{"formula": "MgZnO2 (Pmc21) with Zr on 12.5% of the Zn sites (2.6×10²¹ cm⁻³)", "case": "ordered alloy, periodic array of neutral dopants, at the undoped r2SCAN lattice, no spin-orbit coupling", "xc": "LAK on r2SCAN geometries", "remark": "not checked against measurements; the host is distorted throughout the cell; one dopant per cell can't show mixed charge states", "number of free carriers per dopant in the host's bands": 0.00}
{"formula": "Ge-doped AlSb (F-43m, 6.25% of Al sites substituted, 1.1×10²¹ cm⁻³)", "case": "periodic array of neutral dopants, at the undoped r2SCAN+rVV10 lattice, no spin-orbit coupling", "xc": "r2SCAN meta-GGA", "remark": "not checked against measurements; one dopant per cell can't show mixed charge states", "number of free carriers per dopant in the host's bands": 0.00}
{"formula": "α-Ga₂O₃ (R-3c) with Ti at 3.12% of the Ga positions and a dopant density of 1.3 × 10²¹ /cm³", "case": "periodic array of neutral dopants, at the undoped r2SCAN lattice, site symmetry 1, no spin-orbit coupling", "xc": "LAK on r2SCAN geometries", "remark": "not checked against measurements; another form is close in energy, and other methods may prefer it; one dopant per cell can't show mixed charge states", "number of free carriers per dopant in the host's bands": 0.00}
{"formula": "rutile GeO₂ (P42/mnm) with a 6.25% Hf fraction on the Ge sublattice (2.2×10²¹ cm⁻³)", "case": "periodic array of neutral dopants, at the undoped r2SCAN lattice, no spin-orbit coupling", "xc": "LAK on r2SCAN geometries", "remark": "not checked against measurements", "number of free carriers per dopant in the host's bands": 0.00}
{"formula": "N-site-doped AlN (P63mc, [As]/([As]+[N]) = 2.78%, N_As = 1.3×10²¹ cm⁻³)", "case": "periodic array of neutral dopants, at the undoped r2SCAN lattice, no spin-orbit coupling", "xc": "TASK on r2SCAN geometries", "remark": "not checked against measurements", "number of free carriers per dopant in the host's bands": 0.00}
{"formula": "anatase-phase TiO₂ (space group I41/amd) with 6.25% of the Ti atoms replaced by Sn (1.8×10²¹ cm⁻³)", "case": "periodic array of neutral dopants, at the undoped r2SCAN lattice, no spin-orbit coupling", "xc": "TASK on r2SCAN geometries", "remark": "not checked against measurements", "number of free carriers per dopant in the host's bands": 0.00}
{"formula": "4H-SiC (P63mc) with Be on 1.56% of the C sites (7.6×10²⁰ cm⁻³)", "case": "periodic array of neutral dopants, site beside 4 Si (quasi-cubic), at the undoped r2SCAN lattice, site symmetry 3m, no spin-orbit coupling", "xc": "r2SCAN meta-GGA", "remark": "not checked against measurements; another form is close in energy, and other methods may prefer it; one dopant per cell can't show mixed charge states", "number of free carriers per dopant in the host's bands": 0.00}
{"formula": "2H-MoTe₂ (P63/mmc) substitutionally doped with selenium to 5.4×10²⁰ cm⁻³ (2.08% of the tellurium sites)", "case": "bulk layered crystal, periodic array of neutral dopants, at the undoped r2SCAN+rVV10 lattice, no spin-orbit coupling", "xc": "r2SCAN on r2SCAN+rVV10 geometries", "remark": "not checked against measurements", "number of free carriers per dopant in the host's bands": 0.00}
{"formula": "In₂O₃ (space group Ia-3) with 6.25% of the In atoms replaced by B (1.9×10²¹ cm⁻³)", "case": "periodic array of neutral dopants, site beside 6 O, at the undoped r2SCAN lattice, site symmetry 1, no spin-orbit coupling", "xc": "LAK on r2SCAN geometries", "remark": "not checked against measurements; another form is close in energy, and other methods may prefer it", "number of free carriers per dopant in the host's bands": 0.00}
{"formula": "GaN (P63mc) with Sn on 6.25% of the N sites (2.7×10²¹ cm⁻³)", "case": "periodic array of neutral dopants, at the undoped r2SCAN lattice, no spin-orbit coupling", "xc": "TASK on r2SCAN geometries", "remark": "not checked against measurements; one dopant per cell can't show mixed charge states", "number of free carriers per dopant in the host's bands": 0.00}
{"formula": "2H-WSe₂ (P63/mmc) substitutionally doped with technetium to 6.7×10²⁰ cm⁻³ (4.17% of the tungsten sites)", "case": "bulk layered crystal, periodic array of neutral dopants, at the undoped r2SCAN+rVV10 lattice, site symmetry mm2, no spin-orbit coupling", "xc": "TASK on r2SCAN+rVV10 geometries", "remark": "not checked against measurements; another form is close in energy, and other methods may prefer it; one dopant per cell can't show mixed charge states", "number of free carriers per dopant in the host's bands": 0.00}
{"formula": "magnesium-doped 4H-SiC (P6_3mc) containing 1.3×10²¹ cm⁻³ of substitutional Mg_Si (2.78% of that sublattice)", "case": "periodic array of neutral dopants, site beside 4 C (quasi-cubic), at the undoped r2SCAN lattice, site symmetry 3m, no spin-orbit coupling", "xc": "r2SCAN meta-GGA", "remark": "not checked against measurements; another form is close in energy, and other methods may prefer it; one dopant per cell can't show mixed charge states", "number of free carriers per dopant in the host's bands": 0.00}